Computed values

When the (21-30) face of hexagonal Hf<sub>2</sub>Ni<sub>3</sub>Si in P6<sub>3</sub>/mmc, no. 194 (NM calculation) is calculated with r2SCAN, the specific surface energy is 2.36 J/m².